Relaxed structures from a DFT study of an N vacancy near the interface of pseudomorphic Al0.5Ga0.5N on GaN(0001)

They can include metastable forms and reference structures, such as a clean host or a free molecule. Learned potentials proposed many of the starting structures, and made any amorphous part.

A periodic cell (Al80Ga240N319, charge +2, net moment 1 μB), relaxed in HSE06:
639
Lattice="12.7344 11.0283 0 -12.7344 11.0283 0 0 0 25.6158" pbc="T T T"
N -0.007 1.842 0.723
N -4.779 4.594 0.679
N -1.593 4.598 0.724
N 1.582 4.601 0.678
N 4.783 4.603 0.723
N -6.37 7.349 0.68
N -3.184 7.354 0.724
N -0.005 7.354 0.68
N 3.185 7.355 0.725
N 6.367 7.354 0.679
N -11.143 10.102 0.723
N -7.96 10.1 0.678
N -4.774 10.11 0.725
N -1.595 10.109 0.679
N 1.593 10.111 0.724
N 4.773 10.109 0.679
N 7.961 10.112 0.724
N 11.139 10.108 0.68
N -9.554 12.866 0.705
N -6.357 12.871 0.723
N -3.184 12.866 0.679
N 0.002 12.868 0.723
N 3.181 12.865 0.679
N 6.367 12.868 0.723
N 9.545 12.866 0.679
N -4.776 15.624 0.68
N -1.589 15.624 0.723
N 1.589 15.621 0.679
N 4.776 15.624 0.723
N -3.181 18.382 0.724
N -0.003 18.377 0.68
N 3.185 18.379 0.724
Ga -3.194 3.674 1.326
Ga -0.004 3.684 1.335
Ga 3.178 3.704 1.279
Ga -4.78 6.428 1.327
Ga -1.59 6.439 1.34
Ga 1.583 6.443 1.324
Ga 4.783 6.449 1.338
Ga -9.547 9.183 1.335
Ga -6.364 9.179 1.324
Ga -3.176 9.192 1.34
Ga -0.006 9.192 1.327
Ga 3.188 9.199 1.341
Ga 6.362 9.192 1.327
Ga 9.552 9.192 1.34
Ga -11.165 11.935 1.295
Ga -7.938 11.93 1.279
Ga -4.759 11.948 1.337
Ga -1.593 11.945 1.327
Ga 4.769 11.946 1.328
Ga 11.125 11.942 1.324
Ga 1.597 11.951 1.342
Ga 7.958 11.951 1.341
Ga -6.355 14.712 1.334
Ga -3.185 14.703 1.326
Ga 0.006 14.706 1.341
Ga 3.178 14.7 1.328
Ga 6.37 14.706 1.342
Ga -4.779 17.462 1.326
Ga -1.589 17.462 1.34
Ga 1.586 17.454 1.327
Ga 4.78 17.459 1.34
Ga -0.014 20.207 1.324
N -3.186 3.676 3.292
N 0.001 3.678 3.301
N 3.181 3.692 3.293
N -4.777 6.432 3.292
N -1.591 6.435 3.3
N 1.589 6.434 3.293
N 4.777 6.436 3.301
N -9.55 9.191 3.301
N -6.369 9.189 3.293
N -3.182 9.192 3.3
N -0.003 9.19 3.292
N 3.185 9.192 3.301
N 6.365 9.191 3.292
N 9.552 9.192 3.3
N -11.154 11.942 3.303
N -7.947 11.939 3.293
N -4.773 11.948 3.301
N -1.593 11.946 3.291
N 1.593 11.948 3.3
N 4.772 11.946 3.292
N 7.959 11.948 3.3
N 11.139 11.946 3.293
N -6.365 14.706 3.301
N -3.186 14.704 3.292
N 0.001 14.706 3.3
N 3.181 14.703 3.292
N 6.368 14.706 3.3
N -4.778 17.461 3.292
N -1.591 17.462 3.3
N 1.589 17.46 3.292
N 4.776 17.462 3.3
N -0.003 20.218 3.293
Ga -9.549 12.868 3.62
Ga -0.021 1.847 3.913
Ga -4.779 4.595 3.928
Ga -1.603 4.6 3.924
Ga 1.575 4.608 3.916
Ga 4.791 4.608 3.912
Ga -6.366 7.345 3.925
Ga -3.187 7.352 3.925
Ga -0.005 7.359 3.925
Ga 3.182 7.359 3.923
Ga 6.372 7.359 3.925
Ga -11.146 10.089 3.912
Ga -7.957 10.09 3.916
Ga -4.772 10.106 3.923
Ga -1.59 10.112 3.928
Ga 1.59 10.112 3.926
Ga 4.775 10.113 3.929
Ga 7.956 10.11 3.925
Ga 11.138 10.107 3.926
Ga -6.349 12.875 3.912
Ga -3.175 12.869 3.925
Ga 0.001 12.866 3.926
Ga 3.184 12.867 3.929
Ga 6.363 12.866 3.926
Ga 9.543 12.869 3.925
Ga -4.766 15.629 3.927
Ga -1.59 15.622 3.925
Ga 1.593 15.62 3.929
Ga 4.773 15.619 3.926
Ga -3.184 18.381 3.925
Ga -0.001 18.373 3.925
Ga 3.182 18.369 3.924
N 0.002 1.846 5.881
N -4.777 4.595 5.888
N -1.591 4.594 5.886
N 1.586 4.588 5.882
N 4.779 4.588 5.88
N -6.371 7.349 5.886
N 3.182 7.348 5.887
N -3.187 7.352 5.886
N -0.006 7.353 5.886
N 6.372 7.353 5.886
N -11.135 10.109 5.881
N -7.969 10.109 5.882
N -4.781 10.111 5.887
N -1.595 10.111 5.888
N 1.59 10.107 5.887
N 4.775 10.108 5.889
N 7.96 10.11 5.886
N 11.145 10.111 5.889
N -6.372 12.875 5.88
N -3.182 12.871 5.886
N -0.001 12.866 5.886
N 3.183 12.866 5.888
N 6.365 12.866 5.886
N 9.547 12.871 5.886
N -4.778 15.623 5.888
N -1.593 15.623 5.886
N 1.592 15.624 5.888
N 4.773 15.623 5.887
N -3.183 18.38 5.886
N 0.002 18.377 5.886
N 3.182 18.384 5.887
Ga -3.19 3.68 6.525
Ga -0.017 3.685 6.538
Ga -4.775 6.428 6.524
Ga -1.599 6.436 6.525
Ga 1.58 6.467 6.528
Ga 4.785 6.466 6.527
Ga -9.552 9.172 6.538
Ga -6.346 9.164 6.528
Ga -3.18 9.188 6.524
Ga -0.002 9.197 6.524
Ga 3.182 9.198 6.524
Ga 6.368 9.197 6.524
Ga 9.544 9.187 6.524
Ga -4.742 11.941 6.527
Ga -1.585 11.948 6.524
Ga 1.592 11.948 6.523
Ga 4.773 11.948 6.523
Ga 7.95 11.948 6.523
Ga 11.107 11.941 6.528
Ga -6.353 14.713 6.537
Ga -3.178 14.708 6.525
Ga 0.001 14.703 6.523
Ga 3.183 14.701 6.523
Ga 6.363 14.703 6.523
Ga -4.77 17.464 6.525
Ga -1.595 17.456 6.524
Ga 1.592 17.454 6.525
Ga 4.773 17.453 6.525
Ga -0.023 20.192 6.528
Ga 3.183 3.869 6.593
Ga -11.314 11.85 6.595
Ga -7.793 11.852 6.593
N -3.185 3.676 8.479
N -0.002 3.676 8.485
N 3.182 3.676 8.483
N -4.777 6.434 8.479
N -1.594 6.433 8.481
N 1.591 6.43 8.477
N 4.773 6.429 8.48
N -9.553 9.191 8.485
N -6.372 9.193 8.477
N -3.188 9.191 8.481
N -0.002 9.189 8.479
N 3.182 9.187 8.481
N 6.367 9.189 8.479
N 9.551 9.191 8.481
N -11.144 11.948 8.486
N -7.961 11.948 8.483
N -4.781 11.949 8.48
N -1.594 11.947 8.479
N 1.59 11.946 8.481
N 4.775 11.946 8.479
N 7.958 11.947 8.481
N 11.145 11.949 8.477
N -6.369 14.705 8.485
N -3.185 14.705 8.479
N -0.002 14.704 8.481
N 3.182 14.704 8.479
N 6.366 14.704 8.481
N -4.776 17.462 8.479
N -1.593 17.462 8.481
N 1.591 17.462 8.48
N 4.774 17.462 8.482
N 0.002 20.221 8.478
Ga -0.024 1.85 9.142
Ga -4.779 4.595 9.118
Ga -1.605 4.6 9.125
Ga 1.571 4.608 9.139
Ga 4.794 4.606 9.141
Ga -6.367 7.347 9.12
Ga -3.188 7.353 9.121
Ga -0.005 7.357 9.12
Ga 3.181 7.356 9.124
Ga 6.372 7.357 9.12
Ga -11.145 10.085 9.142
Ga -7.96 10.086 9.139
Ga -4.775 10.107 9.124
Ga -1.592 10.111 9.118
Ga 1.589 10.11 9.12
Ga 4.775 10.111 9.117
Ga 7.956 10.109 9.12
Ga 11.139 10.108 9.122
Ga -9.551 12.867 9.126
Ga -6.349 12.878 9.141
Ga -3.177 12.869 9.12
Ga -0.001 12.865 9.119
Ga 3.183 12.866 9.116
Ga 6.363 12.865 9.119
Ga 9.544 12.869 9.12
Ga -4.766 15.63 9.122
Ga -1.591 15.622 9.12
Ga 1.592 15.62 9.117
Ga 4.772 15.619 9.12
Ga -3.184 18.381 9.121
Ga -0.001 18.375 9.12
Ga 3.181 18.368 9.125
N -0.002 1.837 11.082
N -4.774 4.597 11.071
N -1.595 4.593 11.078
N 1.593 4.595 11.076
N 4.77 4.592 11.082
N 3.179 7.348 11.077
N -6.367 7.356 11.071
N -3.188 7.351 11.077
N 0.001 7.352 11.071
N 6.367 7.352 11.071
N -11.146 10.11 11.082
N -7.959 10.112 11.076
N -4.781 10.109 11.077
N -1.592 10.11 11.071
N 1.588 10.106 11.076
N 4.776 10.109 11.07
N 7.956 10.107 11.076
N 11.145 10.111 11.071
N -9.55 12.868 11.063
N -6.373 12.865 11.082
N -3.185 12.867 11.071
N -0.005 12.865 11.076
N 3.184 12.867 11.07
N 6.364 12.865 11.076
N 9.553 12.867 11.071
N -4.776 15.624 11.072
N -1.597 15.622 11.076
N 1.592 15.626 11.071
N 4.772 15.623 11.076
N -3.188 18.379 11.077
N 0.001 18.384 11.071
N 3.18 18.381 11.078
Ga -3.19 3.675 11.721
Ga -0.004 3.68 11.719
Ga 3.18 3.676 11.729
Ga -4.779 6.431 11.72
Ga -1.592 6.436 11.71
Ga 1.588 6.436 11.725
Ga 4.776 6.439 11.714
Ga -9.55 9.187 11.718
Ga -6.367 9.187 11.725
Ga -3.182 9.191 11.709
Ga -0.004 9.19 11.719
Ga 3.184 9.193 11.708
Ga 6.363 9.19 11.719
Ga 9.55 9.191 11.709
Ga -11.143 11.948 11.718
Ga -7.962 11.946 11.729
Ga -4.771 11.946 11.714
Ga -1.594 11.946 11.719
Ga 1.592 11.948 11.707
Ga 4.771 11.946 11.717
Ga 7.958 11.948 11.708
Ga 11.134 11.944 11.725
Ga -6.363 14.708 11.718
Ga -3.185 14.703 11.721
Ga 0.001 14.705 11.707
Ga 3.18 14.702 11.718
Ga 6.367 14.705 11.708
Ga -4.778 17.461 11.721
Ga -1.592 17.462 11.709
Ga 1.587 17.458 11.721
Ga 4.776 17.461 11.71
Ga -0.008 20.215 11.725
N -3.214 3.659 13.684
N 0.03 3.694 13.663
N 3.152 3.657 13.685
N -4.807 6.417 13.683
N 1.561 6.415 13.685
N 4.805 6.45 13.661
N -1.562 6.451 13.66
N -9.521 9.209 13.663
N -6.4 9.174 13.685
N -3.155 9.208 13.659
N -0.032 9.172 13.682
N 3.213 9.207 13.659
N 6.336 9.172 13.683
N 9.581 9.208 13.659
N -7.992 11.931 13.685
N -1.624 11.93 13.682
N 4.744 11.929 13.682
N 11.113 11.93 13.685
N -11.112 11.966 13.661
N -4.747 11.966 13.661
N 1.621 11.964 13.658
N 7.989 11.965 13.659
N -6.338 14.722 13.663
N -3.216 14.687 13.684
N 0.029 14.722 13.659
N 3.152 14.687 13.682
N 6.397 14.722 13.659
N -4.807 17.444 13.684
N 1.561 17.445 13.684
N -1.562 17.48 13.659
N 4.805 17.48 13.66
N -0.03 20.202 13.685
Ga 0.001 1.84 14.287
Al -4.779 4.595 14.268
Ga -1.592 4.598 14.285
Al 1.589 4.595 14.273
Ga 4.777 4.598 14.287
Al -6.37 7.351 14.27
Ga -3.183 7.354 14.282
Al -0.003 7.352 14.27
Ga 3.185 7.355 14.284
Al 6.366 7.352 14.27
Ga -11.142 10.11 14.287
Al -7.961 10.108 14.273
Ga -4.773 10.111 14.285
Al -1.594 10.109 14.268
Ga 1.593 10.111 14.281
Al 4.773 10.109 14.267
Ga 7.96 10.111 14.282
Al 11.139 10.108 14.271
Al -9.553 12.866 14.276
Ga -6.365 12.868 14.287
Al -3.185 12.866 14.27
Ga 0.002 12.868 14.28
Al 3.181 12.865 14.266
Ga 6.368 12.868 14.28
Al 9.547 12.866 14.27
Al -4.776 15.624 14.271
Ga -1.589 15.625 14.282
Al 1.59 15.622 14.267
Ga 4.776 15.624 14.281
Ga -3.182 18.382 14.282
Al -0.002 18.379 14.27
Ga 3.185 18.38 14.285
N 0.029 1.855 16.241
N -4.808 4.577 16.162
N -1.563 4.612 16.239
N 1.559 4.576 16.165
N 4.802 4.611 16.24
N -6.401 7.334 16.163
N -0.033 7.333 16.163
N 6.333 7.333 16.163
N -3.156 7.369 16.238
N 3.211 7.368 16.239
N -11.115 10.127 16.24
N -7.993 10.092 16.165
N -4.748 10.126 16.239
N -1.625 10.091 16.162
N 1.619 10.126 16.236
N 4.742 10.09 16.161
N 7.987 10.126 16.237
N 11.11 10.091 16.164
N -9.584 12.848 16.167
N -3.218 12.848 16.163
N 3.15 12.848 16.161
N 9.518 12.848 16.163
N -6.34 12.883 16.24
N 0.027 12.883 16.236
N 6.395 12.883 16.236
N -4.81 15.604 16.164
N -1.565 15.64 16.237
N 1.558 15.605 16.162
N 4.803 15.641 16.237
N -3.156 18.397 16.238
N -0.033 18.363 16.163
N 3.211 18.398 16.239
Ga -3.195 3.671 16.808
Al 0.004 3.68 16.807
Ga 3.173 3.671 16.813
Ga -4.785 6.428 16.808
Al -1.588 6.437 16.804
Ga 1.581 6.429 16.809
Al 4.78 6.437 16.805
Al -9.546 9.193 16.807
Ga -6.377 9.184 16.81
Al -3.179 9.193 16.804
Ga -0.01 9.186 16.807
Al 3.188 9.194 16.803
Ga 6.357 9.186 16.807
Al 9.554 9.193 16.804
Ga -7.969 11.942 16.813
Ga -1.601 11.942 16.807
Ga 4.765 11.942 16.806
Ga 11.131 11.942 16.809
Al -11.138 11.951 16.809
Al -4.77 11.951 16.805
Al 1.596 11.951 16.802
Al 7.963 11.951 16.803
Al -6.362 14.708 16.807
Ga -3.193 14.699 16.808
Al 0.004 14.707 16.802
Ga 3.173 14.699 16.806
Al 6.371 14.707 16.802
Ga -4.786 17.457 16.808
Al -1.588 17.464 16.803
Ga 1.581 17.455 16.808
Al 4.78 17.464 16.804
Ga -0.011 20.213 16.81
N 0.034 3.696 18.701
N -1.559 6.453 18.698
N 4.809 6.453 18.699
N -9.518 9.211 18.7
N -3.151 9.21 18.697
N 3.217 9.21 18.697
N 9.584 9.21 18.697
N -11.109 11.968 18.702
N -4.743 11.968 18.699
N 1.625 11.967 18.695
N 7.992 11.967 18.697
N -6.335 14.724 18.7
N 0.033 14.724 18.696
N 6.4 14.724 18.696
N -1.559 17.482 18.697
N 4.808 17.482 18.697
N -3.216 3.658 18.766
N 3.151 3.658 18.771
N -4.808 6.415 18.766
N 1.559 6.415 18.768
N -6.4 9.173 18.768
N -0.032 9.172 18.765
N 6.335 9.172 18.765
N -7.992 11.93 18.771
N -1.624 11.929 18.765
N 4.743 11.929 18.764
N 11.111 11.93 18.768
N -3.216 14.687 18.766
N 3.151 14.686 18.765
N -4.808 17.444 18.767
N 1.559 17.444 18.766
N -0.032 20.201 18.768
Ga 0.007 1.843 19.337
Al -4.783 4.592 19.333
Ga -1.586 4.601 19.334
Al 1.585 4.593 19.337
Ga 4.783 4.601 19.337
Al -6.374 7.348 19.334
Ga -3.177 7.357 19.334
Al -0.007 7.35 19.334
Ga 3.191 7.359 19.334
Al 6.361 7.35 19.334
Ga -11.136 10.114 19.337
Al -7.965 10.106 19.337
Ga -4.767 10.114 19.335
Al -1.598 10.107 19.333
Ga 1.599 10.115 19.334
Al 4.769 10.107 19.333
Ga 7.966 10.115 19.334
Al 11.135 10.106 19.334
Al -9.557 12.863 19.339
Ga -6.359 12.871 19.337
Al -3.189 12.864 19.334
Ga 0.008 12.871 19.333
Al 3.177 12.863 19.332
Ga 6.374 12.871 19.333
Al 9.543 12.864 19.334
Al -4.781 15.621 19.334
Ga -1.584 15.628 19.334
Al 1.586 15.62 19.333
Ga 4.782 15.627 19.334
Ga -3.176 18.386 19.334
Al -0.006 18.377 19.334
Ga 3.191 18.384 19.334
N -4.811 4.575 21.227
N 1.557 4.575 21.232
N -6.403 7.332 21.227
N -0.036 7.333 21.228
N 6.332 7.333 21.228
N -7.994 10.09 21.232
N -1.627 10.09 21.227
N 4.74 10.09 21.227
N 11.107 10.089 21.228
N -9.586 12.847 21.235
N -3.219 12.847 21.227
N 3.148 12.847 21.226
N 9.515 12.847 21.227
N -4.81 15.604 21.228
N 1.556 15.603 21.226
N -0.036 18.36 21.228
N 0.03 1.856 21.302
N -1.563 4.613 21.297
N 4.804 4.613 21.302
N -3.154 7.37 21.297
N 3.213 7.371 21.297
N -11.113 10.128 21.301
N -4.745 10.127 21.297
N 1.621 10.127 21.296
N 7.989 10.127 21.296
N -6.338 12.884 21.302
N 0.03 12.884 21.296
N 6.397 12.884 21.296
N -1.562 15.641 21.296
N 4.805 15.641 21.296
N -3.154 18.398 21.297
N 3.213 18.398 21.297
Ga -3.196 3.671 21.86
Al 0.002 3.681 21.862
Ga 3.173 3.672 21.863
Ga -4.786 6.427 21.861
Al -1.588 6.438 21.863
Ga 1.581 6.431 21.86
Al 4.78 6.44 21.862
Al -9.546 9.191 21.862
Ga -6.375 9.183 21.86
Al -3.178 9.193 21.863
Ga -0.01 9.186 21.861
Al 3.188 9.195 21.863
Ga 6.356 9.187 21.861
Al 9.554 9.193 21.863
Ga -7.969 11.941 21.863
Al -4.768 11.95 21.862
Ga -1.601 11.942 21.861
Ga 4.764 11.943 21.861
Ga 11.129 11.941 21.86
Al -11.139 11.95 21.866
Al 1.597 11.951 21.863
Al 7.962 11.951 21.863
Al -6.36 14.709 21.862
Ga -3.192 14.699 21.86
Al 0.005 14.707 21.863
Ga 3.173 14.698 21.861
Al 6.371 14.707 21.863
Ga -4.785 17.457 21.86
Al -1.588 17.464 21.863
Ga 1.581 17.454 21.86
Al 4.78 17.463 21.862
Ga -0.013 20.211 21.86
N -3.219 3.657 23.823
N 0.032 3.698 23.762
N 3.149 3.658 23.834
N -4.81 6.414 23.823
N 1.557 6.417 23.823
N -1.558 6.455 23.761
N 4.81 6.457 23.761
N -9.516 9.209 23.762
N -6.4 9.169 23.823
N -3.149 9.211 23.761
N -0.035 9.172 23.822
N 3.218 9.211 23.76
N 6.333 9.172 23.822
N 9.585 9.211 23.76
N -7.993 11.928 23.834
N -1.625 11.928 23.822
N 4.741 11.928 23.822
N 11.106 11.928 23.823
N -11.108 11.968 23.771
N -4.739 11.967 23.761
N 1.627 11.968 23.759
N 7.993 11.968 23.76
N -6.331 14.726 23.762
N -3.217 14.685 23.823
N 0.035 14.725 23.76
N 3.149 14.685 23.822
N 6.401 14.725 23.76
N -4.809 17.443 23.823
N 1.557 17.441 23.823
N -1.558 17.482 23.76
N 4.81 17.481 23.76
N -0.036 20.198 23.823
Ga -0.004 1.844 24.375
Al -4.781 4.593 24.392
Ga -1.592 4.601 24.382
Al 1.582 4.599 24.385
Ga 4.786 4.605 24.375
Al -6.371 7.347 24.392
Ga -3.18 7.356 24.383
Al -0.006 7.354 24.392
Ga 3.188 7.359 24.382
Al 6.365 7.354 24.392
Ga -11.14 10.104 24.375
Al -7.961 10.1 24.385
Ga -4.769 10.111 24.382
Al -1.595 10.109 24.393
Ga 1.596 10.114 24.384
Al 4.771 10.109 24.393
Ga 7.963 10.114 24.383
Al 11.136 10.107 24.391
Al -9.555 12.865 24.391
Ga -6.354 12.872 24.375
Al -3.184 12.865 24.392
Ga 0.006 12.87 24.384
Al 3.18 12.864 24.393
Ga 6.37 12.87 24.384
Al 9.543 12.865 24.392
Al -4.775 15.624 24.391
Ga -1.585 15.626 24.383
Al 1.588 15.62 24.393
Ga 4.78 15.624 24.384
Ga -3.178 18.384 24.383
Al -0.004 18.375 24.392
Ga 3.188 18.378 24.382
